formula & space group & method & magnetic moment [μB/atom] \\
\hline
HfHg & #129 & r2SCAN+rVV10 & 0.00 \\